Calculated properties

According to PET-OMat-S (machine-learned potential), GaMnMg2N4 (110) (space group No. 31) (8.5 Å thick film) has a surface energy of 1.17 J/m².
At the DFT (LDA) level, CdNaPS4 (100) (space group No. 82) (12.8 Å thick film) (remark: doubtful: it includes the strain energy of another functional's geometry) shows a surface energy of 0.27 J/m².